1. a-SiO2 with a surface OH coverage of 4.1 per nm², reaction O-[C3H9Si]* + ZrCl4 → O-ZrCl3* + [C3H9Si]Cl at a full inhibitor layer of (dimethylamino)trimethylsilane (bound by SiMe3(NMe2) + H* → SiC3H9* + C2H7N; 2.8 per nm²), 1.45 nm² cell, gas at 10 Pa: transition-state theory on rev-vdW-DF2//r²SCAN+rVV10 (remark: not checked against measurements; one patch of a glass that a learned potential made; the slab has a lower form; with estimated vibrations) log10 of the net turnover frequency in s⁻¹ at 150 °C, neglecting competing reactions -16.5, log10 of the net turnover frequency in s⁻¹ at 250 °C, neglecting competing reactions -13.6, log10 of the net turnover frequency in s⁻¹ at 350 °C, neglecting competing reactions -11.6